First-principles data

| compound | symmetry | system | functional | remark | result |
|---|---|---|---|---|---|
| HfSiO₄ | I4₁/amd, No. 141 | substitutional Nb impurity at the Si site (Nb_Si) | DD-RSH-CAM | - | distance from the Nb atom to its nearest neighbour, O (charge -4) 1.99 Å; displacement of the Nb atom from the lattice site (charge -4) 0.43 Å; distance from the Nb atom to its nearest neighbour, O (charge -5) 2.01 Å; displacement of the Nb atom from the lattice site (charge -5) 0.51 Å |
| Nb on Mo's site beside O on Te's site in free-standing monolayer 2H-MoTe2 | - | - | HSE06 | such sites, shapes and spins missed their lab check | distance from the Nb atom to its nearest neighbour, O (charge 0) 1.98 Å; Bader charge of the Nb atom (charge 0) 1.48 e; distance from the O atom to its nearest neighbour, Nb (charge 0) 1.98 Å; Bader charge of the O atom (charge 0) -1.17 e; net spin moment (charge -1) 0.0 μB; distance from the Nb atom to its nearest neighbour, O (charge -1) 2.03 Å |